Calculated properties

formula  space group  system  theory  remark  result
bare (110) face of molybdenum  -  reaction MoO2Cl2 → MoO2Cl* + Cl* at a full inhibitor layer of trimethylamine (bound by NMe3 → C3H8N* + ½ H2; 3.3 per nm²), less one molecule per cell,, 1.54 nm² supercell  rev-vdW-DF2//r²SCAN+rVV10  not checked against measurements; an unconfirmed saddle; its electronic state is in doubt  transition-state energy (relative to the separated reactants) -4.38 eV
amorphous InGaZnO4  -  In atom (neighbours O at 2.09, 2.17, 2.19, 2.20, 2.33 and 2.60 Å; nearest metal Ga at 3.13 Å; 4.62 Å from the defect) at an O vacancy (charge +1; the missing O was bonded to 1 In, 1 Ga and 2 Zn; nearest metals Ga at 1.8 Å, Zn at 2.1 Å, Zn at 2.1 Å, In at 2.7 Å and In at 3.2 Å)  HSE06 on r²SCAN geometries  not checked against measurements; a learned potential made the glass; this method's Ga and In couplings were 30 to 70% too small in two measured radicals; the isotropic part lacks core polarization; this form is never the stable one in HSE06  isotropic ¹¹⁵In hyperfine coupling 39.8 MHz; principal ¹¹⁵In hyperfine value (smallest in size) 38.4 MHz; principal ¹¹⁵In hyperfine value (middle in size) 38.6 MHz; principal ¹¹⁵In hyperfine value (largest in size) 42.5 MHz
bare W(110) vs. methylated amorphous SiO2 standing in for SiOCH, σ(Si-CH3) = 2.8 nm⁻², σ(OH) = 1.4 nm⁻²  -  initial uptake of bis(ethylcyclopentadienyl)ruthenium after the inhibitor 3-hexyne (100 Pa; a full layer wherever it stays), P_prec = 10 Pa  transition-state theory on r²SCAN+rVV10 (no better than guessing on published processes)  this method missed its lab check on sticking probabilities; first steps on ideal surfaces, not a film's selectivity; one patch of a glass that a learned potential made; the limits are for a further step that takes 1 s or no time; the slab may have a lower form; this approach missed its lab check on selectivity; uptake on SiOCH may be too high; uptake on W(110) is rough  lower limit of log10 of the uptake rate on W(110) over that on SiOCH (150 °C) 1.6; upper limit of log10 of the uptake rate on W(110) over that on SiOCH (150 °C) 5.6
substitutional O2 on the S site in freestanding single-layer 1T-PtS2  -  -  dielectric-dependent range-separated hybrid r²SCAN  such values missed their lab check  transition level above valence band (+1/0) 0.15 eV; transition level below conduction band (+1/0) 3.01 eV; transition level relative to the vacuum level (+1/0) -7.11 eV; transition level above valence band (0/-1) 2.94 eV; transition level below conduction band (0/-1) 0.22 eV; transition level relative to the vacuum level (0/-1) -4.33 eV
amorphous mixed oxide of indium, gallium and zinc in the atomic proportions 2:2:1  -  O atom (bonded to 1 In, 1 Ga and 1 Zn at 1.79 to 2.05 Å), defect-free, melt-quenched sample 2  r²SCAN  such values missed their lab check; a learned potential made the glass  quadrupole coupling C_Q of ¹⁷O 5.47 MHz; field-gradient asymmetry η 0.18
amorphous phase of Si4O5N2  -  one H2 molecule, at the bottleneck of one simulation cell, within a ring of 6 Si, 3 N and 3 O, centered 2.02 Å from the nearest atom of the unperturbed glass, shortest contact H···O 2.31 Å  r²SCAN on r²SCAN+rVV10 geometries  not checked against measurements; a learned potential made the glass  barrier to permeation (highest point of the easiest path through the glass, relative to the free gas) 0.55 eV; barrier to diffusion (highest point of the easiest path through the glass, relative to the lowest site) 0.60 eV
GeRh3Y2  R-3m  -  TASK  not checked against measurements  Fermi surface area summed over both spins 22.3 Å⁻²; mean Fermi velocity 5.60 ×10⁵ m/s; density of states at the Fermi level 0.479 states/(eV atom)
ZnO (P63mc) with F on 2.78% of the O sites (1.2×10²¹ cm⁻³)  -  periodic array of neutral dopants, at the undoped r2SCAN lattice, no spin-orbit coupling  LAK on r²SCAN geometries  not checked against measurements  Fermi level above the conduction band edge (undoped host with as many electrons in jellium) 1.185 eV
interfacial H in the Cu(111)/Si3N4(0001) coincidence interface (beta polymorph of Si3N4)  -  interfacial solute density of one atom per 0.50 nm², 9:1 surface cells in coincidence at 0°, Si3N4 side strained by -0.3% and -0.3%  r²SCAN  this method missed its lab check; an idealized interface, with no sites tried inside the Si3N4; the fracture surfaces are metastable; the conductor would break within itself first  Rice-Wang change in the work of separation per solute atom (negative if embrittling) (solute on the Cu fracture surface) -0.52 eV; change in the work of separation per area (solute on the Cu fracture surface) -0.17 J/m²
an extra Ga atom in amorphous Si3N4  -  charge +3, Fermi level at mid-gap, mean over cells' lowest sites  PBEsol on r²SCAN geometries  not checked against measurements; a learned potential made the glass; the guest binds to a flaw of the glass in some cells  solution energy (against bulk Ga) 2.60 eV; solution energy (against a free Ga atom) -0.46 eV
α-gallium oxide  R-3c  sodium on the gallium site, direction-averaged, defect charge -2, carrier-phonon scattering not included  r²SCAN + T-matrix and Boltzmann transport  this method missed its lab check on dopants that give free carriers; the defect's scattering is probably a little low  threshold defect concentration (lowering the lattice thermal conductivity at 300 K by 10%) 1.5e+20 cm⁻³
wurtzite aluminum nitride  -  zirconium on the aluminum site, total magnetic moment 1 μB for q = 0 and 2 μB for q = -1  HSE06  such values missed their lab check  relaxation energy (charge 0, from the geometry of charge -1) 0.73 eV; Huang Rhys factor (charge 0, from the geometry of charge -1) 15; effective phonon energy (charge 0, along the 0/-1 configuration coordinate) 41 meV; relaxation energy (charge -1, from the geometry of charge 0) 0.67 eV; Huang Rhys factor (charge -1, from the geometry of charge 0) 14; effective phonon energy (charge -1, along the 0/-1 configuration coordinate) 40 meV
amorphous phase of SiO2  -  reaction Si-O + H2 → Si-H + H-O of one molecule with one Si-O bond, reaction product at one 1.65 Å bond chosen for a low-energy saddle point, where the attacked Si had 4 O neighbours and the leaving O had 2 Si, its other bond lying at 157° to this one  r²SCAN+rVV10  a learned potential made the glass  Bader charge of the attacked Si 3.12 e; Bader charge of the leaving O -1.49 e; Bader charge of the molecule's attacking H -0.65 e; Bader charge of the transferred H 0.67 e
zinc-blende cadmium sulfide  F-43m  tin on the cadmium site  DD-RSH-CAM  a further charge may be stable  highest stable charge 2 e; lowest stable charge 0.00 e
gaseous [Zn(NH2)2]2  -  -  PBE0-D3(BJ)  -  dipole moment 0.00 D; HOMO energy -6.20 eV; calculated HOMO-LUMO gap 5.34 eV; zero-point energy 271.3 kJ/mol; standard entropy at 298 K 423 J/(mol K); harmonic wavenumber of the strongest infrared band 778 cm-1
MgO  Fm-3m  Bi on Mg's site, charge +1, no free-carrier scattering, 1e20 defects/cm³  r²SCAN + T-matrix and Boltzmann transport  this method missed its lab check on dopants that give free carriers; the defect's scattering is probably a little low  lattice thermal conductivity at 200 K 42.9 W/(m K); lattice thermal conductivity at 400 K 26.2 W/(m K); lattice thermal conductivity at 600 K 18.3 W/(m K)
diamond-cubic germanium  Fd-3m  substitutional tantalum atom, global-minimum configuration found for each charge state  HSE06  -  change in formation energy at a hydrostatic volume change of -1.5% (charge -1, Fermi level at the valence band top) 70 meV; change in formation energy at a hydrostatic volume change of +1.5% (charge -1, Fermi level at the valence band top) -68 meV; change in formation energy at -2% biaxial strain in the (001) plane in the most favourable orientation (charge -1, Fermi level at the valence band top) -2 meV; change in formation energy at +2% biaxial strain in the (001) plane in the most favourable orientation (charge -1, Fermi level at the valence band top) -311 meV; change in formation energy at -1% strain under uniaxial stress along [110] in the most favourable orientation (charge -1, Fermi level at the valence band top) -42 meV; change in formation energy at +1% strain under uniaxial stress along [110] in the most favourable orientation (charge -1, Fermi level at the valence band top) -75 meV
RhF2* + H* → RhF* + HF* step on the (111) surface of Rh  -  -  harmonic transition-state theory on optB88-vdW//rev-vdW-DF2  the same calculation in rev-vdW-DF2 missed its lab check on barriers; the saddle is only one stage's, and another may be higher; DFT didn't follow the whole path  log10 of the forward rate constant in s⁻¹ (200 °C, per site at unit coverages) 4.4; log10 of the forward rate constant in s⁻¹ (300 °C, per site at unit coverages) 6.1; log10 of the forward rate constant in s⁻¹ (400 °C, per site at unit coverages) 7.2; log10 of the backward rate constant in s⁻¹ (300 °C, per site at unit coverages) 7.9
amorphous In-Ga-Zn oxide (In:Ga:Zn = 5:1:3)  -  O atom (bonded to 1 In, 1 Ga and 1 Zn; to 2 In, 1 Ga and 1 Zn without the defect; 3.15 Å from the defect) at an O vacancy holding one H (charge -1; as H on metal; the missing O was bonded to 3 In and 1 Zn; nearest metals In at 1.7 Å, Zn at 2.1 Å, In at 2.5 Å, In at 2.6 Å and In at 3.4 Å)  HSE06 on r²SCAN geometries  such values missed their lab check; a learned potential made the glass; it may ionize in a larger cell; metals trap two of the electrons, and in HSE06 such forms are almost never as stable as charge +1  quadrupole coupling C_Q of ¹⁷O 6.03 MHz
Ga DB backed by three N atoms near the interface of Si3N4 with the polar faces of GaN  -  0.6 Å into the GaN from interface 1, the Ga face, (0001), of GaN against Si3N4, total charge +1, reaction: Ga-H + H on an anion → bare Ga + H2  HISS  one path at one site in one model; not checked against measurements  energy of the initial state relative to the neutral dangling bond alone, H2 in the gas and a hole at the valence edge of GaN -2.12 eV; energy of the transition state relative to the neutral dangling bond alone, H2 in the gas and a hole at the valence edge of GaN -1.66 eV; energy of the final state relative to the neutral dangling bond alone, H2 in the gas and a hole at the valence edge of GaN -2.77 eV
clean RuAl(110) slab  -  F atom (in C4F3; bonded to C; F-C 1.34 Å) of reacted hexafluorobutadiene (split into 3 × F (on Al and Ru) and C4F3 (on Al and Ru)), adsorbed at a surface density of 1.00 × 10¹⁴ per cm²  r²SCAN ΔSCF on r²SCAN+rVV10 geometries  not checked against measurements; other products may be lower  core-level F 1s binding-energy shift (relative to F bonded to C in gaseous C4F6, 1.35 Å from its heavy neighbour, after adding the adsorbate-free surface's work function) -2.76 eV; initial-state part of the F 1s shift (relative to F bonded to C in gaseous C4F6, 1.35 Å from its heavy neighbour, after adding the adsorbate-free surface's work function) -0.15 eV; final-state (screening) part of the F 1s shift (relative to F bonded to C in gaseous C4F6, 1.35 Å from its heavy neighbour, after adding the adsorbate-free surface's work function) -2.61 eV
an adlayer of OH on Si-terminated IrSi(011) (axes b < a < c)  -  1.57 nm² cell  rev-vdW-DF2  not checked against measurements; the surface itself rearranges  mean formation energy per adsorbate (10.2 per nm², against H2O(g) and H2(g)) -0.72 eV
Zr-doped polar orthorhombic (Pca2_1) HfO2 with Zr on 25% of cation sites, the dopants filling adjacent cation planes normal to the polar phase's c axis in turn  -  σ = 0, Hf24Zr8O64 simulation cell, monodomain, direction 1 = longest axis, direction 3 = +P defined from the fluorite structure  r²SCAN+rVV10  not checked against measurements  piezoelectric constant d33 -2.2 pm/V; piezoelectric constant d31 -2.4 pm/V; piezoelectric constant d32 -2.1 pm/V; piezoelectric constant d15 -2.4 pm/V; piezoelectric constant d24 6.9 pm/V; piezoelectric constant d33,f of a clamped film (along c) -3.63 pm/V
polar orthorhombic (Pca21) ZrO2 with La on 6.25% of the cation sites and Mo on 3.12% of the cation sites  -  stress-free, one quasi-random Zr29La2MoO64 cell  r²SCAN+rVV10  not checked against measurements  Hill bulk modulus 177 GPa; Hill shear modulus 95 GPa
(NH2 + H)/Si(100)-(2×1) with one pair on every dimer and all pairs oriented alike along the row  -  band of the antisymmetric Si-C stretch of CH3 bonded to Si (mixed with the rock of CH3 bonded to Si; 2 modes per cell) at the reacting site after the step N-H* + SiMe3(NMe2) → N-SiMe3* + HNMe2, cell area 1.2 nm²  rev-vdW-DF2  not checked against measurements; the product may have lower forms  infrared intensity (per cell, field normal to the surface) 0.9 km/mol
oxygen interstitial in an amorphous Al2O3 capacitor stack with Ru(0001) electrodes  -  1.4 Å from the outermost atomic plane of the electrode at interface 2, 10.5×10¹³ cm⁻²  r²SCAN  one site in one model; only its sign was checked against measurements  shift of the electron barrier (positive if the effective work function rises) -0.06 eV
GaN(10-10), with one OH on each top Ga and one H on each top N  -  -  r²SCAN+rVV10  a thin slab's edges, which may be those of its other face  valence band maximum relative to the vacuum level -6.51 eV; conduction band minimum relative to the vacuum level -3.59 eV
zinc-blende SiGe  F-43m  vacancy of Si, an ordered alloy, charge +1, spin 1/2, about C3v symmetry, nucleus: Ge with 3 Si at 2.41 Å, with the most spin  PBEsol on HSE06 geometries  sensitive to the k-mesh  net spin on the atom (in its Voronoi cell) 0.299 electrons
amorphous In-Ga-Zn oxide (In:Ga:Zn = 4:1:1)  -  In atom (bonded to 5 O; 2.47 Å from the defect) at an O vacancy holding two H (charge +2; as one H on metal and a hydroxyl; the missing O was bonded to 3 In and 1 Zn; nearest metals Zn at 1.9 Å, In at 2.1 Å, In at 2.2 Å, In at 2.4 Å and In at 3.6 Å)  r²SCAN  such values missed their lab check, which had only other elements; a learned potential made the glass; the sign means little, as η is near 1  quadrupole coupling C_Q of ¹¹⁵In -244 MHz; field-gradient asymmetry η 0.98
gas-phase reaction Hf(NMe2)2(OiPr)2 → Hf(NMe2)2(OiPr) + OiPr  -  -  PBE0-D3(BJ)  -  Hf-O distance to the leaving ligand in the reactant 1.926 Å; total Wiberg-Mayer bond order to the leaving ligand 0.99; relaxed force constant of the bond that breaks 355 N/m; Bader charge on the leaving ligand in the reactant -0.66 e; electronic dissociation energy to unrelaxed fragments 526 kJ/mol
hcp titanium  -  v_Ti-mediated W_Ti diffusion, path: the lowest for long-range travel within one plane  PBEsol  a rival form or path lies close; this method missed its lab check  migration barrier at a hydrostatic volume change of -1.5% 0.486 eV; migration barrier at a hydrostatic volume change of +1.5% 0.529 eV; migration barrier at -2% biaxial strain in the (001) plane 0.536 eV; migration barrier at +2% biaxial strain in the (001) plane 0.474 eV; migration barrier at -1% strain under uniaxial stress along [100] in the most favourable orientation 0.474 eV; migration barrier at +1% strain under uniaxial stress along [100] in the most favourable orientation 0.499 eV
gas-phase reaction BH2(iBu) → BH3 + Me2C=CH2  -  -  r²SCAN-D4//PBE0-D3(BJ)  not checked against measurements  reaction enthalpy at 298 K 126.1 kJ/mol